First-principles data

Crystal, Space group, System, Method, Work function [eV], lab value
β-FeB, Pnma, "(001) surface, 4.0 Å film", r²SCAN, 4.69, FeB (Pnma): work function 3.6 eV
Sc4Rh3Cu, P4/mmm, "(110)-oriented surface, 4.5 Å thick film", HSE06, 3.60, -
Mg3Ir2CuIn3, P-62m, "(10-10)-oriented surface, 13.2 Å thick film", TM, 4.15, -
La3AuAg3, Imm2, "(100)-oriented surface, 9.3 Å thick film", optPBE-vdW, 3.39, -